Computed values

An atomically thin sheet of GaInSe₂ (Cm, no. 8) (2 monolayers) was studied in PBE0@PBE (remark: doubtful), where its ionization energy equals 6.36 eV.

Within r2SCAN, the (110) surface of CsRbFCl (P4mm) (9.5 Å film) is found to have an ionization energy of 5.95 eV.